Calculated properties

[r2SCANh] Cd3ZnTe4 [P-43m]: calculated smallest direct gap = 1.791 eV
[TPSS] Sn2S3Se [Pm]: calculated smallest direct gap = 1.277 eV
[rev-vdW-DF2] Ba3Ti2O7 [Fmm2, orthorhombic]: calculated smallest direct gap = 2.548 eV
[M11-L] FrKF2 [R-3m, rhombohedral], (0001) biaxial strain, ε = -1.2%: calculated smallest direct gap = 5.793 eV
[HISS] MgAl2O4 spinel [Fd-3m]: calculated smallest direct gap = 8.378 eV
[DD-RSH-CAM] In2GeBr2I2 [C2/m, monoclinic], same cell size and shape as In2SnBr2I2: calculated smallest direct gap = 1.996 eV
[hybrid DFT (HSE06)] Mg2CdZnO4 [P4mm, tetragonal]: calculated smallest direct gap = 3.644 eV
[r2SCAN+D4] Ga5P4Sb [Imm2, orthorhombic]: calculated smallest direct gap = 1.009 eV